Simulation summary

At the ωB97X-D3(BJ) level, the gas-phase formation of SiCl3N(CH3)2 and SiH3Cl from SiCl4 and SiH3N(CH3)2 via ligand exchange shows a Si-Cl distance (reacting bond in the first reactant) of 2.02 Å, a Si-Cl Mayer bond order (reacting bond in the first reactant) of 1.25, a Hirshfeld charge on the Si in the first reactant of 0.34 e, a Si-N distance (reacting bond in the second reactant) of 1.72 Å, a Si-N Mayer bond order (reacting bond in the second reactant) of 1.11 and a Hirshfeld charge on the Si in the second reactant of 0.34 e.